DFT results

HSE gives K4In2O3 [C2/m] a calculated E_gap of 1.19 eV.

r²SCAN gives the (001) surface of AgHg [Pmma] a surface energy γ of 0.48 J m⁻².

r²SCAN predicts that ScThAsTe2 [Cmcm] has a cell volume per atom of 28.6 Å³/atom.

r²SCAN predicts that rhombohedral YAlF6 [R-3m, no. 166] has a calculated E_gap of 7.09 eV.

HSE (33% exact exchange) defect energies in mass action predicts that GaSb, doped with 10^20.17 cm⁻³ Zn, grown at 700 °C with anion share 0.9 has a log10 of the hole concentration in cm⁻³ of 20.16, a log₁₀ of the concentration of compensating charges in cm⁻³ of 18.39 and a thermodynamic supersaturation of -0.255 eV.

r²SCAN gives the (0001) surface of WO2 [P63/mmc] a surface energy γ of 0.04 J m⁻².

HSE (33% exact exchange) defect energies in mass action predicts that GaAs, doped with 10^18.4 cm⁻³ Zn, grown at 400 °C with anion share 0.6 (remark: an upper limit) has a log₁₀ of the concentration of compensating charges in cm⁻³ of 12.

PBE (five facets) predicts that RhGa (B2) with the Ga-richness parameter set to 1 has a percentage of {100} facets of 0.000 %, a fraction of the surface made up of the dominant crystal faces of 59.0 %, a spread of the work function Φ of 221 meV and a mean surface stress ⟨f⟩ of 2.34 N/m.